## clean (110) surface of tungsten in comparison with amorphous SiO2 bearing 4.1 OH per square nanometer, initial uptake of tetraisopropoxohafnium after the inhibitor bis(dimethylamino)dimethylsilane (100 Pa; a layer with a one-molecule gap in each cell wherever it stays), precursor partial pressure 10 Pa
transition-state theory on r2SCAN+rVV10 (no better than guessing on published processes) results
remark: this method missed its lab check on sticking probabilities; first steps on ideal surfaces, not a film's selectivity; one patch of a glass that a learned potential made; the slab has a lower form; this approach missed its lab check on selectivity; uptake on SiO2 may be too high; uptake on W(110) may be too high
log10 of the uptake rate on W(110) over that on SiO2 (150 °C): 0.0
log10 of the uptake rate on W(110) over that on SiO2 (250 °C): 0.1
log10 of the uptake rate on W(110) over that on SiO2 (350 °C): 0.8